Relaxed structures from a DFT study of an ordered monolayer of the alkene C10H20 (C-H* + R-CH=CH2 → C-CH2CH2R*, R = octyl) on diamond(111), with one H on each top C atom

They can include metastable forms, forms that only their symmetry keeps from distorting, and reference structures, such as a clean host or a free molecule. Many lattices were held, and may come from another functional. Learned potentials proposed many of the starting structures, and made any amorphous part.

A slab (62 C and 54 H atoms), relaxed in rev-vdW-DF2 with the first 21 atoms held:
116
Lattice="-8.8039 -2.1784 0 0 -4.3568 0 0 0 42" pbc="T T F"
H -7.546 -5.809 1
H -6.289 -3.631 1
H -3.773 -3.631 1
H -1.258 -3.631 1
H -5.031 -1.452 1
H -2.515 -1.452 1
H 0 -1.452 1
C -7.546 -5.809 2.101
C -6.289 -3.631 2.101
C -3.773 -3.631 2.101
C -1.258 -3.631 2.101
C -5.031 -1.452 2.101
C -2.515 -1.452 2.101
C 0 -1.452 2.101
C -7.546 -4.357 2.615
C -5.031 -4.357 2.615
C -2.515 -4.357 2.615
C -6.289 -2.178 2.615
C -3.773 -2.178 2.615
C -1.258 -2.178 2.615
C 0 0 2.615
C -7.545 -4.358 4.165
C -5.031 -4.355 4.162
C -2.515 -4.359 4.159
C 0 -4.356 4.162
C -6.289 -2.179 4.165
C -3.775 -2.178 4.157
C -1.255 -2.177 4.154
C -6.282 -5.086 4.679
C -3.781 -5.085 4.676
C -7.553 -2.909 4.681
C -5.031 -2.898 4.682
C -2.514 -2.905 4.659
C -0.001 -2.898 4.679
C -1.252 -0.728 4.673
C -6.285 -5.086 6.23
C -3.778 -5.084 6.227
C -7.555 -2.908 6.235
C -5.029 -2.901 6.242
C -2.512 -2.903 6.191
C -0.006 -2.901 6.235
C -1.259 -0.727 6.221
C -7.546 -5.807 6.695
C -6.29 -3.635 6.71
C -3.756 -3.627 6.694
C -1.267 -3.633 6.699
C -2.515 -1.454 6.681
C -5.04 -1.455 6.795
C -0.021 -1.453 6.789
H -7.521 -5.795 7.787
H -6.287 -3.643 7.806
H -3.684 -3.608 7.795
H -1.301 -3.636 7.804
H -2.5 -1.464 7.771
C -8.743 -3.593 8.37
C -4.905 -1.395 8.376
H -4.702 -4.703 8.636
H -8.299 -2.629 8.64
H -3.965 -1.909 8.617
H -7.973 -4.319 8.663
H -6.134 -2.92 9.433
H -1.573 -2.556 9.369
C -1.049 -1.584 9.435
H -1.826 -0.802 9.354
H -6.795 -5.642 9.527
C -5.851 -1.858 9.504
C -5.139 -1.65 10.848
C -0.409 -1.456 10.823
H -4.816 -4.948 10.932
H -8.376 -4.356 10.907
H -8.751 -2.631 10.908
H -4.207 -2.249 10.857
H -2.216 -0.965 11.921
H -6.317 -3.068 11.989
H -1.793 -2.685 11.957
C -1.361 -1.665 12
H -6.906 -5.759 12.077
C -5.982 -2.015 12.068
C -0.652 -1.456 13.339
H -4.86 -5.128 13.435
H -8.576 -4.308 13.391
H -4.331 -2.458 13.393
C -5.233 -1.815 13.385
H -0.241 -0.428 13.369
H -2.412 -1.019 14.523
H -6.983 -5.825 14.609
H -6.439 -3.151 14.592
H -1.914 -2.716 14.574
C -6.075 -2.105 14.626
C -1.524 -1.678 14.574
H -4.936 -5.183 15.946
H -8.679 -4.245 15.92
C -5.318 -1.868 15.932
C -0.768 -1.412 15.876
H -0.377 -0.375 15.859
H -4.422 -2.518 15.959
H -7.065 -5.832 17.149
C -1.603 -1.61 17.14
H -2.502 -0.965 17.092
H -6.525 -3.158 17.187
H -1.979 -2.653 17.178
C -6.158 -2.112 17.185
C -0.827 -1.301 18.421
H -0.46 -0.259 18.376
H -5.031 -5.149 18.47
H -8.726 -4.115 18.459
H -4.494 -2.474 18.513
C -5.398 -1.837 18.482
H -7.135 -5.792 19.742
C -6.235 -2.074 19.738
C -1.65 -1.503 19.693
H -2.545 -0.858 19.691
H -6.575 -3.122 19.796
H -1.995 -2.547 19.781
H -1.066 -1.265 20.595
H -5.664 -1.856 20.654

A slab (62 C and 54 H atoms), relaxed in rev-vdW-DF2 with the first 21 atoms held:
116
Lattice="-8.8039 -2.1784 0 0 -4.3568 0 0 0 42" pbc="T T F"
H -7.546 -5.809 1
H -6.289 -3.631 1
H -3.773 -3.631 1
H -1.258 -3.631 1
H -5.031 -1.452 1
H -2.515 -1.452 1
H 0 -1.452 1
C -7.546 -5.809 2.101
C -6.289 -3.631 2.101
C -3.773 -3.631 2.101
C -1.258 -3.631 2.101
C -5.031 -1.452 2.101
C -2.515 -1.452 2.101
C 0 -1.452 2.101
C -7.546 -4.357 2.615
C -5.031 -4.357 2.615
C -2.515 -4.357 2.615
C -6.289 -2.178 2.615
C -3.773 -2.178 2.615
C -1.258 -2.178 2.615
C 0 0 2.615
C -7.547 -4.356 4.156
C -5.028 -4.357 4.157
C -2.515 -4.358 4.164
C 0 -4.355 4.161
C -6.288 -2.181 4.161
C -3.774 -2.178 4.162
C -1.258 -2.179 4.163
C -8.802 -5.076 4.678
C -6.287 -5.084 4.663
C -3.773 -5.078 4.682
C -7.553 -2.907 4.675
C -5.025 -2.908 4.677
C -2.524 -2.908 4.677
C -1.25 -0.729 4.676
C -8.801 -5.078 6.234
C -6.287 -5.084 6.198
C -3.776 -5.081 6.243
C -7.55 -2.908 6.225
C -5.031 -2.909 6.23
C -2.523 -2.906 6.226
C -1.251 -0.728 6.224
C -7.535 -5.807 6.698
C -6.293 -3.635 6.688
C -1.26 -3.626 6.691
C -5.039 -1.459 6.704
C -2.508 -1.452 6.698
C -3.788 -3.631 6.795
C 0.001 -1.459 6.79
H -7.486 -5.78 7.8
H -6.305 -3.647 7.783
H -1.271 -3.597 7.781
H -5.07 -1.477 7.807
H -2.465 -1.453 7.796
C -3.69 -3.613 8.38
C -8.774 -3.505 8.375
H -2.903 -4.333 8.646
H -7.798 -3.075 8.646
H -0.676 -0.527 8.629
H -3.27 -2.642 8.681
H -5.45 -4.724 9.177
C -4.807 -3.864 9.422
H -1.206 -2.844 9.418
H -8.272 -5.353 9.495
H -5.483 -2.99 9.503
C -0.216 -2.364 9.49
H -3.444 -4.953 10.702
C -4.194 -4.141 10.801
C -0.172 -1.632 10.837
H -0.923 -0.817 10.816
H -7.995 -3.308 10.955
H -3.637 -3.252 11.159
H -5.829 -5.404 11.425
C -5.238 -4.56 11.837
H -1.38 -3.084 11.886
H -5.96 -3.736 11.996
C -0.446 -2.513 12.054
H -8.449 -5.446 12.167
H -3.877 -1.409 13.013
C -4.644 -4.981 13.181
H -1.374 -0.935 13.193
C -0.59 -1.703 13.342
H -8.458 -3.318 13.535
H -4.108 -4.125 13.638
H -6.221 -2.011 13.69
C -5.697 -5.508 14.155
H -6.474 -4.732 14.311
H -1.848 -3.142 14.351
C -0.944 -2.54 14.57
H -0.137 -3.271 14.77
H -4.334 -2.332 15.353
C -5.132 -1.579 15.509
H -2.034 -0.997 15.614
C -1.2 -1.695 15.818
H -4.641 -5.069 15.994
H -6.672 -3.029 15.965
H -0.317 -1.057 16.018
C -6.194 -2.153 16.448
H -7.002 -5.764 16.587
H -2.361 -3.204 16.85
C -1.52 -2.516 17.066
H -0.657 -3.166 17.309
H -4.842 -3.314 17.67
C -5.648 -2.569 17.814
H -2.762 -1.048 18.044
H -7.21 -4.022 18.281
H -5.171 -1.696 18.297
C -1.87 -1.657 18.28
H -1.053 -0.936 18.46
C -6.723 -3.143 18.736
H -7.51 -2.396 18.937
H -2.944 -3.186 19.414
C -2.121 -2.466 19.552
H -6.305 -3.455 19.706
H -1.225 -3.04 19.84
H -2.385 -1.812 20.399

A slab (62 C and 54 H atoms), relaxed in rev-vdW-DF2 with the first 21 atoms held:
116
Lattice="-8.8039 -2.1784 0 0 -4.3568 0 0 0 42" pbc="T T F"
H -7.546 -5.809 1
H -6.289 -3.631 1
H -3.773 -3.631 1
H -1.258 -3.631 1
H -5.031 -1.452 1
H -2.515 -1.452 1
H 0 -1.452 1
C -7.546 -5.809 2.101
C -6.289 -3.631 2.101
C -3.773 -3.631 2.101
C -1.258 -3.631 2.101
C -5.031 -1.452 2.101
C -2.515 -1.452 2.101
C 0 -1.452 2.101
C -7.546 -4.357 2.615
C -5.031 -4.357 2.615
C -2.515 -4.357 2.615
C -6.289 -2.178 2.615
C -3.773 -2.178 2.615
C -1.258 -2.178 2.615
C 0 0 2.615
C -7.545 -4.358 4.169
C -5.032 -4.355 4.164
C -2.516 -4.358 4.157
C -8.802 -2.178 4.164
C -6.29 -2.179 4.169
C -3.776 -2.177 4.152
C -1.255 -2.178 4.152
C -6.283 -5.086 4.688
C -3.78 -5.086 4.671
C -7.551 -2.909 4.688
C -5.031 -2.897 4.68
C -2.515 -2.901 4.653
C 0 -2.899 4.68
C -1.252 -0.73 4.669
C -3.775 -5.084 6.219
C -7.552 -2.91 6.248
C -5.025 -2.899 6.236
C -2.515 -2.9 6.181
C -0.008 -2.904 6.236
C -1.26 -0.73 6.213
C -6.285 -5.087 6.251
C -7.554 -5.809 6.719
C -6.278 -3.63 6.72
C -3.756 -3.629 6.678
C -1.276 -3.634 6.68
C -2.515 -1.45 6.684
C -5.029 -1.452 6.799
C -0.02 -1.463 6.789
H -7.568 -5.801 7.813
H -6.233 -3.622 7.82
H -3.681 -3.623 7.775
H -1.346 -3.637 7.772
H -2.504 -1.438 7.784
C -4.871 -1.439 8.384
C 0 -1.356 8.365
H -4.261 -4.918 8.641
H -0.24 -0.313 8.589
H -7.757 -3.62 8.68
H -4.222 -2.283 8.661
H -1.785 -2.482 9.137
H -6.74 -5.04 9.285
C -0.772 -2.17 9.435
C -5.965 -5.8 9.462
H -6.489 -2.413 9.511
H -0.226 -3.097 9.678
H -1.584 -0.481 10.509
C -0.924 -1.345 10.719
C -5.362 -5.507 10.841
H -4.891 -4.501 10.824
H -8.748 -3.091 11.007
H -4.545 -1.865 11.063
H -2.42 -2.653 11.578
H -7.271 -4.914 11.651
C -6.417 -5.556 11.945
C -1.488 -2.141 11.894
H -6.825 -2.228 12.013
H -0.781 -2.947 12.165
H -2.528 -4.865 12.862
C -1.778 -1.28 13.124
C -5.926 -5.121 13.324
H -5.483 -4.107 13.254
H -0.861 -0.724 13.404
H -5.111 -1.434 13.66
H -7.857 -4.439 14.014
H -3.172 -2.651 14.052
C -2.267 -2.076 14.333
H -7.503 -6.125 14.415
C -7.049 -5.114 14.361
H -1.506 -2.832 14.605
H -3.353 -4.819 15.279
C -2.577 -1.203 15.548
H -6.143 -3.681 15.707
C -6.605 -4.688 15.759
H -1.677 -0.611 15.811
H -5.809 -5.372 16.114
H -8.547 -3.991 16.411
H -3.93 -2.59 16.512
H -8.21 -5.678 16.82
C -7.749 -4.67 16.772
C -3.032 -1.995 16.773
H -2.253 -2.734 17.043
H -4.129 -4.747 17.716
C -3.342 -1.117 17.985
H -6.88 -3.229 18.125
H -2.451 -4.866 18.229
C -7.32 -4.243 18.175
H -6.511 -4.91 18.529
H -0.47 -1.388 18.868
H -4.679 -2.506 19.009
C -8.472 -4.256 19.179
C -3.774 -1.91 19.217
H -0.11 -3.085 19.258
H -2.985 -2.611 19.538
H -3.998 -1.245 20.067
H -8.14 -3.955 20.185

A slab (34 C and 28 H atoms), relaxed in rev-vdW-DF2 with the first 12 atoms held:
62
Lattice="2.5154 4.3568 0 -2.5154 4.3568 0 0 0 42" pbc="T T F"
H 0 2.905 1
H -1.258 5.083 1
H 1.258 5.083 1
H 0 7.261 1
C 0 2.905 2.101
C -1.258 5.083 2.101
C 1.258 5.083 2.101
C 0 7.261 2.101
C 0 0 2.615
C -1.258 2.178 2.615
C 1.258 2.178 2.615
C 0 4.357 2.615
C 0.001 0.001 4.158
C -1.258 2.178 4.17
C -0.002 4.357 4.158
C -1.257 6.534 4.157
C 0.008 1.451 4.68
C -1.26 3.638 4.68
C 1.257 3.63 4.664
C -0.005 5.804 4.679
C 0.009 1.453 6.234
C -1.261 3.636 6.236
C 1.257 3.63 6.2
C 0 5.803 6.235
C -0.002 2.913 6.7
C 1.265 5.078 6.697
C -0.007 7.257 6.698
C -1.247 5.084 6.798
H 0 2.952 7.806
H 1.279 5.048 7.79
H -0.048 7.245 7.799
C -1.357 5.083 8.387
H 0.454 1.525 8.668
H -1.889 4.166 8.671
H 0.488 6.017 9.196
C -0.221 5.205 9.428
H 0.378 4.275 9.479
H 2.409 4.329 10.733
H 1.201 2.131 10.778
C -0.794 5.51 10.82
C -1.752 4.469 11.402
H -1.244 3.485 11.456
H 0.047 5.648 11.526
H -0.231 1.509 12.715
H 0.945 3.719 12.75
C 0.261 0.518 12.789
C 1.805 3.884 13.428
H -1.389 5.024 13.464
H -0.217 7.254 13.533
H 0.795 5.329 14.681
H -0.533 3.186 14.8
C 1.296 4.346 14.792
C 0.337 3.364 15.462
H 2.16 4.527 15.462
H 0.834 2.38 15.571
H -0.659 4.817 16.714
C -0.154 3.839 16.83
H 0.524 7.019 16.889
C -1.099 2.85 17.509
H 0.718 4.026 17.483
H -0.604 1.879 17.673
H -1.442 3.221 18.488

A slab (34 C and 28 H atoms), relaxed in rev-vdW-DF2 with the first 12 atoms held:
62
Lattice="-5.0308 0 0 0 -4.3568 0 0 0 42" pbc="T T F"
H -3.773 -3.631 1
H -1.258 -3.631 1
H -2.515 -1.452 1
H 0 -1.452 1
C -3.773 -3.631 2.101
C -1.258 -3.631 2.101
C -2.515 -1.452 2.101
C 0 -1.452 2.101
C -3.773 -2.178 2.615
C -1.258 -2.178 2.615
C -2.515 0 2.615
C 0 0 2.615
C -2.518 -4.356 4.158
C -3.773 -2.178 4.164
C -1.258 -2.181 4.163
C -5.029 0 4.158
C -5.025 -2.909 4.675
C -2.52 -2.908 4.68
C -3.772 -0.72 4.682
C -1.26 -0.724 4.663
C -5.028 -2.906 6.225
C -2.517 -2.906 6.236
C -3.774 -0.721 6.244
C -1.259 -0.723 6.198
C -1.253 -3.631 6.701
C -2.504 -1.454 6.705
C -0.014 -1.454 6.687
C -3.777 -3.616 6.795
H -1.229 -3.635 7.808
H -2.447 -1.474 7.807
H -0.084 -1.474 7.779
C -3.763 -3.744 8.375
H -2.773 -4.138 8.639
H -4.449 -0.205 8.617
H -0.069 -2.298 9.358
C -4.08 -2.708 9.47
H -3.388 -1.851 9.464
H -2.189 -0.178 10.678
H -4.698 -4.25 10.862
C -4.028 -3.368 10.857
C -2.646 -3.79 11.36
H -1.968 -2.913 11.357
H -4.456 -2.66 11.593
H -0.916 -1.214 12.709
H -3.414 -0.894 12.753
C -2.726 -0.026 12.768
H -0.697 -3.955 13.393
H -3.199 -3.641 13.443
C -1.39 -0.46 13.368
H -2.234 -1.897 14.748
H -4.773 -2.244 14.785
C -1.539 -1.036 14.776
C -0.223 -1.471 15.418
H -4.551 -0.616 15.436
H -2.025 -0.28 15.425
H -1.103 -2.87 16.809
C -0.4 -2.017 16.835
H -3.623 -3.236 16.886
C -4.119 -2.454 17.485
H -0.884 -1.243 17.462
H -3.417 -1.609 17.57
H -4.282 -2.86 18.496

A slab (34 C and 28 H atoms), relaxed in rev-vdW-DF2 with the first 12 atoms held:
62
Lattice="2.5154 4.3568 0 -2.5154 4.3568 0 0 0 42" pbc="T T F"
H 0 2.905 1
H -1.258 5.083 1
H 1.258 5.083 1
H 0 7.261 1
C 0 2.905 2.101
C -1.258 5.083 2.101
C 1.258 5.083 2.101
C 0 7.261 2.101
C 0 0 2.615
C -1.258 2.178 2.615
C 1.258 2.178 2.615
C 0 4.357 2.615
C 0 0 4.171
C -1.256 2.178 4.157
C 1.257 2.18 4.158
C -0.001 4.355 4.156
C 0.002 1.459 4.68
C -1.252 3.625 4.68
C 1.249 3.629 4.68
C 0 5.808 4.663
C 0.004 1.458 6.236
C -1.256 3.625 6.237
C 1.249 3.631 6.234
C 0.001 5.809 6.197
C -1.25 5.08 6.696
C 1.259 5.091 6.7
C -0.008 7.257 6.694
C -0.008 2.904 6.802
H -1.206 5.078 7.795
H 1.253 5.129 7.806
H -0.029 7.225 7.786
C 0.092 2.9 8.398
H 0.586 1.966 8.708
H 0.818 3.676 8.683
H -1.737 3.907 9.129
C -1.069 3.073 9.398
H 0.805 6.527 9.432
C -0.578 3.367 10.821
H 0.061 4.274 10.805
H 0.063 2.545 11.197
H -2.457 4.314 11.269
C -1.765 3.597 11.757
H 0.174 7.012 11.859
H -0.812 5.056 13.039
C -1.422 4.137 13.144
H 1.708 5.135 13.359
H -0.789 3.413 13.694
C 2.351 4.455 13.953
H 1.759 3.527 14.085
H 0.705 1.647 15.189
C 0.097 0.73 15.319
H 0.706 6.104 15.432
H -1.806 4.403 15.936
C 1.324 5.436 16.064
H 0.723 4.515 16.201
H -0.371 2.665 17.28
C -0.96 1.739 17.422
H -0.383 7.092 17.56
H -0.336 1.076 18.048
C 0.257 6.421 18.157
H -0.324 5.504 18.354
H 0.448 6.912 19.124

A slab (40 C and 30 H atoms), relaxed in rev-vdW-DF2 with the first 15 atoms held:
70
Lattice="-6.2885 2.1784 0 0 -4.3568 0 0 0 42" pbc="T T F"
H -1.258 -3.631 1
H -5.031 -1.452 1
H -2.515 -1.452 1
H 0 -1.452 1
H -3.773 0.726 1
C -1.258 -3.631 2.101
C -5.031 -1.452 2.101
C -2.515 -1.452 2.101
C 0 -1.452 2.101
C -3.773 0.726 2.101
C -3.773 -2.178 2.615
C -1.258 -2.178 2.615
C -5.031 0 2.615
C -2.515 0 2.615
C 0 0 2.615
C -6.286 -2.178 4.16
C -3.776 -2.177 4.162
C -1.255 -2.18 4.157
C -5.031 0.001 4.169
C -2.518 -0.001 4.158
C -2.516 -2.903 4.662
C -6.283 -0.73 4.682
C -3.779 -0.729 4.685
C -1.257 -0.725 4.661
C -5.031 1.457 4.688
C -2.514 -2.902 6.198
C -0.003 -2.91 6.24
C -3.774 -0.729 6.248
C -1.258 -0.725 6.196
C -5.033 1.454 6.255
C -1.271 -3.634 6.693
C -2.498 -1.454 6.694
C -0.016 -1.455 6.706
C -3.759 0.732 6.712
C -5.045 -1.457 6.806
H -1.321 -3.639 7.798
H -2.416 -1.459 7.801
H -0.084 -1.455 7.804
H -3.687 0.754 7.814
C -4.931 -1.382 8.382
H -3.928 -1.753 8.613
H -4.881 -0.316 8.642
H -5.859 1.266 9.443
H -0.57 -3.814 9.451
C -5.815 -1.99 9.493
H -3.109 -1.515 10.445
C -5.245 -1.611 10.874
H -3.687 1.23 10.892
H -5.319 -0.515 11.016
C -3.798 -2.048 11.128
H -5.891 -2.058 11.654
H -1.234 -1.656 12.075
H -1.753 -3.263 12.598
C -3.338 -1.787 12.561
C -1.882 -2.182 12.806
H -3.47 -0.713 12.796
H -3.992 -2.332 13.27
H -5.582 0.437 13.762
C -1.404 -1.872 14.224
H -6.106 -1.166 14.284
H -1.531 -0.79 14.423
C -6.239 -0.085 14.485
H -2.056 -2.389 14.953
H -3.649 0.356 15.46
C -5.779 0.228 15.909
H -4.17 -1.243 16.023
H -5.919 1.308 16.105
C -4.323 -0.161 16.163
H -0.149 -2.476 16.626
H -4.002 0.096 17.185

A slab (40 C and 30 H atoms), relaxed in rev-vdW-DF2 with the first 15 atoms held:
70
Lattice="-6.2885 2.1784 0 0 -4.3568 0 0 0 42" pbc="T T F"
H -1.258 -3.631 1
H -5.031 -1.452 1
H -2.515 -1.452 1
H 0 -1.452 1
H -3.773 0.726 1
C -1.258 -3.631 2.101
C -5.031 -1.452 2.101
C -2.515 -1.452 2.101
C 0 -1.452 2.101
C -3.773 0.726 2.101
C -3.773 -2.178 2.615
C -1.258 -2.178 2.615
C -5.031 0 2.615
C -2.515 0 2.615
C 0 0 2.615
C -3.771 -2.178 4.161
C -1.26 -2.177 4.159
C -5.028 -0.001 4.157
C -2.516 0.001 4.168
C -0.002 -0.001 4.159
C -2.516 -2.898 4.686
C 0 -2.902 4.66
C -3.768 -0.73 4.682
C -1.264 -0.73 4.682
C -5.03 1.452 4.667
C 0.001 -2.901 6.192
C -3.776 -0.73 6.241
C -1.26 -0.729 6.242
C -5.032 1.453 6.208
C -2.516 -2.901 6.251
C -1.242 -3.627 6.697
C -5.047 -1.451 6.693
C -6.278 0.724 6.7
C -3.781 0.722 6.712
C -2.529 -1.45 6.806
H -1.164 -3.616 7.796
H -5.116 -1.444 7.791
H -6.23 0.712 7.811
H -3.809 0.703 7.814
C -2.428 -1.427 8.39
H -1.644 -2.149 8.655
H -1.997 -0.46 8.692
H -4.196 -2.533 9.144
C -3.556 -1.68 9.415
H -4.231 -0.807 9.486
H -2.116 -2.685 10.668
C -2.972 -1.993 10.801
H -4.442 0.844 11.194
H -2.554 -1.078 11.267
H -5.638 -1.273 11.457
C -3.984 -2.663 11.736
C -5.096 -1.769 12.285
H -0.329 -1.11 12.499
H -3.449 -3.111 12.593
H -4.648 -0.958 12.888
H -1.35 -3.222 13.148
C -6.091 1.801 13.141
C -0.825 -3.87 13.874
H -5.532 1.2 13.885
H -2.42 -0.972 13.968
H -0.296 -3.182 14.561
C -1.847 -0.33 14.666
H -3.318 -3.11 14.815
H -1.313 -1.025 15.343
H -4.462 -0.909 15.536
C -2.816 0.524 15.483
H -2.24 -3.222 16.202
C -3.87 -0.29 16.232
H -4.57 0.362 16.779
H -3.405 -0.972 16.963

A slab (40 C and 30 H atoms), relaxed in rev-vdW-DF2 with the first 15 atoms held:
70
Lattice="-6.2885 2.1784 0 0 -4.3568 0 0 0 42" pbc="T T F"
H -1.258 -3.631 1
H -5.031 -1.452 1
H -2.515 -1.452 1
H 0 -1.452 1
H -3.773 0.726 1
C -1.258 -3.631 2.101
C -5.031 -1.452 2.101
C -2.515 -1.452 2.101
C 0 -1.452 2.101
C -3.773 0.726 2.101
C -3.773 -2.178 2.615
C -1.258 -2.178 2.615
C -5.031 0 2.615
C -2.515 0 2.615
C 0 0 2.615
C -6.287 -2.178 4.161
C -3.775 -2.178 4.16
C -1.255 -2.179 4.157
C -5.031 0.001 4.168
C -2.518 -0.001 4.157
C -2.514 -2.903 4.662
C -6.284 -0.73 4.683
C -3.778 -0.73 4.681
C -1.259 -0.726 4.665
C -5.032 1.458 4.685
C -2.513 -2.903 6.198
C 0 -2.909 6.244
C -3.772 -0.73 6.238
C -1.26 -0.726 6.205
C -5.03 1.455 6.249
C -1.27 -3.635 6.699
C -2.508 -1.456 6.701
C -0.012 -1.449 6.71
C -3.758 0.729 6.697
C -5.026 -1.46 6.802
H -1.326 -3.652 7.81
H -2.477 -1.465 7.816
H -0.072 -1.42 7.812
H -3.688 0.759 7.791
C -5.051 -1.33 8.383
H -6.041 -0.931 8.639
H -4.36 -0.52 8.642
H -5.4 1.081 9.382
H -3.722 -2.714 9.465
C -4.774 -2.376 9.479
H -0.577 -2.806 10.445
C -5.048 -1.766 10.865
H -4.421 -0.861 11.002
H -0.859 -0.122 10.952
C -0.224 -3.589 11.143
H -4.713 -2.486 11.635
H -2.168 -1.85 12.161
C -0.449 -3.098 12.573
H -2.575 0.851 12.631
H -6.057 -0.068 12.775
C -1.887 -2.666 12.855
H -0.156 -3.894 13.286
H -3.794 -0.91 13.933
C -2.098 -2.206 14.297
H -4.231 -2.568 14.364
H -1.396 -1.378 14.52
C -3.523 -1.749 14.603
H -1.823 -3.029 14.985
H -5.422 0.003 15.727
C -3.717 -1.32 16.058
H -5.87 -1.661 16.164
H -3.003 -0.509 16.293
C -5.141 -0.855 16.36
H -3.451 -2.163 16.722
H -5.256 -0.549 17.411
